Simulation summary

[DFT-r2SCAN] Cu2FeAlO4 (P-3m1, No. 164), (11-20) facet, 4.2 Å thick film (remark: doubtful: the cell's symmetry or starting geometry may have kept it from a lower structure): density of states within about 0.2 eV of the Fermi level = 0.217 states/eV per atom, spin polarisation near the Fermi level = 55.80 %, largest spin moment on one atom = 3.980 μB